Calculated properties

## gallium mononitride (GaN), substitutional B impurity at the Ga site next to a substitutional Fe impurity at the Ga site (BGa–FeGa), charge -1, spin 2, about C1 symmetry, nucleus: Ga with 4 N at 1.92 to 1.96 Å, 3.18 Å from the atom with the most spin
DD-PBE0 on HSE06 geometries results
⁶⁹Ga quadrupolar coupling constant C_Q: -8.39 MHz
net spin within the atom's Voronoi cell: 0.006 electrons

## La_Ta in the TiN(001)/a-Ta₂O₅/TiN(001) stack with 5.2 excess O per nm², interface 1, 2.9 Å from the electrode's outermost plane, site bonded to 1 N and 6 O, 8.6×10¹³ /cm²
LAK results
remark: one site in one model
ΔN_Bader of the electrode due to the defect (positive for electrons gained): -0.55
Bader charge of the La atom: 2.23 e

## a-GaZnO (Ga:Zn = 2:1), Ga atom (bonded to 4 O; 3.28 Å from the defect) at an O vacancy holding one H (charge +1; as H on metal; the missing O was bonded to 2 Ga and 2 Zn; nearest metals Ga at 1.7 Å, Ga at 2.2 Å, Zn at 2.5 Å, Zn at 2.5 Å and Zn at 2.9 Å)
r²SCAN results
remark: not checked against measurements; a learned potential made the glass; without the cell's charged background, about 0.2 eV higher per unit of positive charge; with the core hole its sign may differ
initial-state contribution to the Ga 1s binding energy shift from the average over Ga atoms in the defect-free film: -0.23 eV
initial-state Ga 1s core-level binding energy shift relative to the same atom in the defect-free structure: 0.14 eV

## TiSi₂O₆ (amorphous), one H2O molecule
PBE0-D3(BJ) on r²SCAN+rVV10 geometries results
remark: not checked against measurements; a learned potential made the glass
median over 5 cells of the minimum solution energy (relative to the free gas, negative if bound): -1.03 eV

## amorphous In-Ga-Zn-O (In:Ga:Zn = 4:1:1), In atom (bonded to 5 O; 2.01 Å from the defect) at an O vacancy with one H 4.0 Å away (charge -1; as H on metal; the missing O was bonded to 4 In; the metals nearest to the vacant site are In at 1.7 Å, In at 1.9 Å, In at 2.0 Å, Zn at 3.7 Å and Ga at 3.8 Å)
r²SCAN results
remark: such values missed their lab check, which had only other elements; a learned potential made the glass; metals trap two of the electrons, and in HSE06 such forms are almost never as stable as charge +1
C_Q(¹¹⁵In): 167 MHz
asymmetry parameter of the nuclear quadrupole interaction: 0.89

## cobalt disilicide (CoSi₂) (#225), single additional Cu atom, on a Co site, having kicked out the Co atom
r²SCAN + defect scattering theory results
remark: not checked against measurements; less reliable, as a host atom has left its site
Δρ_0/c in the dilute limit: 9.96 μΩ cm per at.%

## B- and P-doped silica glass with B:P:Si = 3:2:14 (simulated as Si₂₈B₆P₄O₇₅), reaction Si-O + H2S → Si-SH + H-O of one molecule with one Si-O bond, one 1.62 Å bond taken as typical, in a 143° Si–O–Si linkage with 4 O on the attacked Si and 2 Si on the leaving-group O, reactant state with the molecule nearby
r²SCAN+rVV10 results
remark: the glass is a bond-switching model
Bader atomic charge Q of the attacked silicon centre: 3.28 e
q_Bader(leaving O): -1.63 e
q_Bader(S of the molecule): 0.08 e
Bader charge on the transferred H atom: -0.02 e

## amorphous In-Ga oxide (In:Ga = 1:2), In atom (bonded to 6 O; 3.98 Å from the defect) at interstitial H (charge +1; as a hydroxyl; nearest metals Ga at 2.5 Å, In at 2.6 Å, Ga at 2.7 Å, Ga at 2.8 Å and In at 3.2 Å)
r²SCAN results
remark: not checked against measurements; a learned potential made the glass; without the cell's charged background, about 0.2 eV higher per unit of positive charge; with the core hole its sign may differ
initial-state contribution to the In 1s binding energy shift from the average over In atoms in the defect-free film: 0.49 eV
initial-state In 1s core-level binding energy shift relative to the same atom in the defect-free structure: 0.13 eV

## amorphous InGaZnO₄ quenched at 270 K/ps, O atom (bonded to 1 In, 2 Ga and 1 Zn; 2.62 Å from the defect) at an O vacancy holding one H (charge -1; as H on metal; the missing O was bonded to 1 In, 1 Ga and 2 Zn; nearest metals Ga at 1.7 Å, Zn at 1.9 Å, In at 2.1 Å, Zn at 2.2 Å and Zn at 3.4 Å)
LAK on r²SCAN geometries results
remark: such values missed their lab check; a learned potential made the glass; metals trap two of the electrons, and in HSE06 such forms are almost never as stable as charge +1
¹⁷O quadrupole coupling constant (C_Q): -2.64 MHz

## β-gallia, substitutional Mo impurity at the Ga site (MoGa), Ga site, CN = 4 (O), d_avg = 1.84 Å, M = 0 μB (q = +3), 1 μB (q = +2), metastable at q = +2
DD-r²SCAN results
mass-weighted lattice relaxation ΔQ between the +3 and +2 charge states: 2.91 amu^½ Å
maximum displacement of any atom between the q = +3 and q = +2 geometries: 0.21 Å

## gaseous WO2I, name: iododioxotungsten
binary-encounter-Bethe (BEB) theory on G0W0 levels//ωB97X-D3(BJ) results
remark: not checked against measurements
total electron-impact ionization cross section at 10 eV: 0.0219 Å²
total electron-impact ionization cross section at 12 eV: 0.469 Å²
total electron-impact ionization cross section at 15 eV: 2.18 Å²
total electron-impact ionization cross section at 20 eV: 5.19 Å²
total electron-impact ionization cross section at 30 eV: 8.97 Å²
total electron-impact ionization cross section at 50 eV: 11.9 Å²

## antipolar orthorhombic (Pbca) HfO2 with Se on 1.56% of the anion sites, relaxed lattice, Hf₃₂O₆₃Se simulation cell
r²SCAN results
remark: not checked against measurements
pseudocubic short-axis length: 5.032 Å
median of the three pseudocubic lattice parameters: 5.077 Å
longest pseudocubic lattice constant: 5.253 Å

## tellurantimony (antimony tritelluride), interstitial K (Kᵢ)
DD-RSH-CAM results
remark: a lower state may be missing; this method missed its lab check
most positive stable charge: 1 e
lower end of the stable charge-state range: 0.00 e

## zinc-blende carborundum, substitutional Ir impurity at the Si site (IrSi), 3C polytype, charge 0, spin 1/2, about Cs symmetry, nucleus: C with 4 Si at 1.88 to 1.89 Å, 4.77 Å from the atom with the most spin, mean of 2 alike, the 2nd highest in isotropic coupling's size of 4 such
r²SCAN on HSE06 geometries results
remark: probably depends on the cell's size; in a test radical the isotropic part was over 25% off the all-electron value
¹³C isotropic hyperfine parameter a_iso: 14.4 MHz
¹³C anisotropic hyperfine parameter b (A∥ = a + 2b): 0.78 MHz

## reaction Ir(acac)3* → Ir(acac)2* + acac* on Ir(111) precovered with 3.7 CH₃ per nm², 1.61 nm² cell, acac: acetylacetonate
harmonic transition-state theory on rev-vdW-DF2 results
remark: this method missed its lab check on clean surfaces' barriers; any barrier to entering the layer is left out; DFT didn't follow the whole path; may be too fast, as any rise to the separated fragments isn't counted
log10(s_r) at 300 °C, with s_r the reactive sticking coefficient without blocking by the layer: -9.3

## heterolytic Ti–allyl cleavage in gas-phase Ti(allyl)Cl₃ under electron impact, e⁻ + Ti(allyl)Cl₃ → TiCl₃⁻ + allyl⁺ + e⁻
CCSD(T)//ωB97X-D3(BJ) results
remark: not checked against measurements; some of this molecule's thresholds have a large triples correction
thermodynamic threshold energy at 0 K: 8.16 eV

## molybdenum monophosphide (MoP) (#187), Ti diffusion by exchange with a vacancy, occupying the Mo lattice site, associated with a missing Mo atom
r²SCAN results
remark: this method missed its lab check; a structure wasn't relaxed in its final electronic state; a saddle isn't fully relaxed
E_a for diffusion at constant c_v: 3.96 eV

## a-GaZnO (Ga:Zn = 1:1), Ga atom (neighbours O at 1.83, 1.85, 1.85 and 1.92 Å; nearest metal Zn at 2.71 Å; 7.12 Å from the defect) at an O vacancy holding one H (charge 0; as H on metal; the missing O was bonded to 2 Ga and 1 Zn; nearest metals Ga at 1.9 Å, Ga at 2.0 Å, Zn at 3.4 Å, Ga at 3.7 Å and Ga at 3.7 Å)
HSE06 on r²SCAN geometries results
remark: a learned potential made the glass; this form is never the stable one in HSE06
s-orbital spin population in the atom's PAW sphere: 0.002 electrons
p-projected spin density integrated over the atomic PAW sphere: 0.002 electrons
d-projected spin population within the atomic PAW sphere: 0.001 electrons

## monoclinic HfO2 (P21/c), C on O's site next to Sn on Hf's site, charge +1, spin 1/2, on the O site with 3 Hf at a mean 2.08 Å, about C1 symmetry, nucleus: O with 1 C at 1.41 Å and 2 Hf at 2.13 to 2.22 Å, 1.41 Å from the atom with the most spin
r²SCAN on HSE06 geometries results
remark: this charge is never the stable one; the sign means little, as η is near 1
electric quadrupole interaction constant eQV_zz/h of O-17: -7.96 MHz

## amorphous In-Ga-Zn-O (In:Ga:Zn = 1:3:6), O atom (neighbours Ga at 1.80 Å (which has 4 O), Zn at 1.89 Å (4 O), Zn at 1.95 Å (4 O)), pristine structure from quench run 8, 1 eV line broadening, absolute energy scale set by the measured peak of ZnO
r²SCAN with a full core hole results
remark: such values missed their lab check; a learned potential made the glass
O K-edge XANES onset energy at σ = 0.25 Mb: 532.32 eV
centroid energy of the O K-edge absorption spectrum between 528 and 548 eV: 538.92 eV
O K-edge NEXAFS peak position (1st of 5): 534.9 eV
energy of the 2nd of 5 peaks in the O K-edge XANES: 537.8 eV
energy of the 3rd of 5 peaks in the O K-edge XAS spectrum: 541.1 eV
position of the 4th of 5 absorption peaks at the O K edge: 543.5 eV

## gas-phase dissociative ionization e⁻ + Cu(nacnac)(NCMe) → Cu(NCMe)⁺ + nacnac + 2 e⁻, NCMe: acetonitrile, nacnac: N,N'-dimethyl-2,4-pentanediiminato
ωB97M-V//ωB97X-D3(BJ) results
remark: not checked against measurements
thermodynamic threshold energy at 0 K: 9.38 eV

## Aurivillius-phase strontium bismuth tantalum oxide (#36), substitutional Er impurity at the Bi site (ErBi), μ_i = μ_i(pure element) for every species
HSE06 results
remark: the guest's 4f shell is frozen; not checked against measurements
ΔH_f (E_F = E_VBM + E_g/2): -5.88 eV
most stable charge state with the Fermi level at midgap: 0.00 e
defect formation energy ΔH_D,q (q = 0, E_F = E_V): -5.88 eV

## the reaction Ti(N(CH3)2)2Cl2* → Ti(N(CH3)2)2Cl* + Cl* on Al-terminated γ-TiAl(110) precovered with 3.7 CH3CH(CH2)CH3 per nm², 1.37 nm² cell
RPBE//rev-vdW-DF2 results
remark: the surface itself rearranges; may include the slab's own magnetism; the layer rearranges into a higher form than its reference, and a lower one may exist; may include a further rebuilding of the surface; getting through the layer probably has a higher barrier
energy of the activated complex relative to the reactant in the gas phase: 4.68 eV

## osmium (Os) (#194), freestanding 0.65-nm-thick (0001)-oriented thin film, slab of 3 atomic layers, ordered O adlayer (7.7 atoms/nm²) on the top surface
r²SCAN results
separation of atomic planes 1 and 2 from the top after relaxation: 2.128 Å
separation of atomic planes 2 and 3 from the top after relaxation: 2.090 Å

## alpha-Al2O3 (R-3c), interstitial W, net spin 0 μB at charge 0 and 1 μB at charge -1
HSE06 results
remark: one charge is never the lowest (negative U)
mass-weighted lattice relaxation ΔQ between the 0 and -1 charge states: 7.66 amu^½ Å
maximum displacement of any atom between the q = 0 and q = -1 geometries: 1.29 Å

## surface reaction CCCHC(C)O* → CHCC* + CCO* on η2 CuAl(001) (Al/Cu termination, b < c < a setting)
r²SCAN+rVV10//rev-vdW-DF2 results
remark: not checked against measurements; the surface itself rearranges
surface reaction energy ΔE, each adsorbate in its own cell: 0.83 eV

## Hf₂Si₂O₅N₂ (amorphous), reaction Si-N + HCl → Si-Cl + H-N of one molecule with one Si-N bond, for a single 1.75 Å bond selected for its low transition-state energy, attacked Si coordinated by 2 O and 2 N, leaving N by 3 Si at 110° and 120° to that bond
transition-state theory on r²SCAN+rVV10 results
remark: not checked against measurements; a learned potential made the glass; other bonds change too; may be several orders of magnitude too high; the search is unsure in glasses with a metal; includes the molecule's move from another atom, where it may react more easily; the attacked bond doesn't fully break; a higher saddle may lie on the way; no tunnelling or back reaction
intrinsic rate constant at 25 °C with the molecule in place at the bond (log10 of the value in s⁻¹): 5.3

## Al(CH3)2Cp adsorbed on Al-terminated NiAl(100)
RPBE//rev-vdW-DF2 results
remark: the same calculation in rev-vdW-DF2 missed its lab check on binding energies; an adsorbate's ring lies on the surface, and has nearly left its metal
harmonic free energy of adsorption at 10 Pa and 200 °C: 0.36 eV
harmonic free energy of adsorption at 10 Pa and 300 °C: 0.69 eV
harmonic free energy of adsorption at 10 Pa and 400 °C: 1.02 eV

## dangling bond on a silicon atom with two Si and one O nearest neighbors, in the vicinity of the HfO₂/Si(001) interface, 0.4 Å into the Si from interface 1, the upper (001) face of Si against HfO2, total charge 0, reaction: Si-H → bare Si + H in a nearby bond
RPBE results
remark: one path at one site in one model; the products have a lower arrangement; the same calculation in HSE06 missed its lab check
reverse activation energy: 0.07 eV
reaction energy, ΔE: 2.50 eV

## SiO₂ (amorphous, F coverage 4.1 nm⁻²), etch step (*O)SiF3 + HF(g) + H2O(g) → *OH + H2O(g) + SiF4(g) (HF breaking the last Si-O back bond, with H2O as the proton's relay; once the site has reacted with 1 HF), initial d(Si-F) = 1.56, 1.57, 1.57 Å and d(Si-O) = 1.61 Å at the reacting Si, 1.61 Å bond broken, cell area 1.45 nm²
r²SCAN+rVV10 results
remark: one patch of a glass that a learned potential made; one site of one small amorphous model; the surface is metastable, as it has a lower form
outward surface dipole change per cell from before to after the step, with any gas-phase product removed: 0.44 e Å

## sublimation In2(C8H15N2)2(Me)4(s) → In2(C8H15N2)2(Me)4(g) (C8H15N2 has SMILES CC(C)(C)N=C1CCC[N-]1), molecular solid, space group: P21/c, formula units per primitive cell: 4, packing: hypothetical, from the Al analog
r²SCAN-D4//rev-vdW-DF2 results
remark: the same calculation in rev-vdW-DF2 missed its lab check on differences between like compounds; the real compound may be bridged, and far less volatile
energy of sublimation in the static-lattice approximation: 126.8 kJ/mol
enthalpy of sublimation at 298 K, estimated as the static sublimation energy minus 2RT: 121.8 kJ/mol
D4 vdW part of the vibrationless sublimation energy: 90.9 kJ/mol

## Si₃₂P₄O₇₄ supercell representing PSG with Si/P = 8, reaction P=O + H2 → P(H)-OH of one molecule with one P=O bond, P=O site (1.45 Å, chosen for a low product energy): attacked P bonded to 4 O, the O of the double bond to 1 P
PBE0-D3(BJ) on r²SCAN+rVV10 geometries results
remark: not checked against measurements; the glass is a bond-switching model
insertion energy of the intact molecule from the gas phase to a site beside the bond in the empty glass: -0.11 eV